{"formula": "AlTeS", "sg": "P2₁/c", "case": "+1.5% shear strain between [010] and [001]", "xc": "BEEF-vdW", "remark": "doubtful", "density of states within about 0.4 eV of the Fermi level [states/eV per atom]": 0.211}